| crystal | system | functional | remark | thermodynamic transition level ε(-3/-4) relative to the 4H-SiC valence band maximum [eV] |
|---|---|---|---|---|
| near-interface Si vacancy, SiO₂ on the polar faces of 4H SiC, model no. 3 | Si-terminated (0001) 4H-SiC/SiO₂ interface 1, site 3.2 Å from it on the 4H-SiC side, bonded to 4 C | TASK | one site in one model; one charge is only metastable; the same calculation in HSE06 missed its lab check | 2.99 |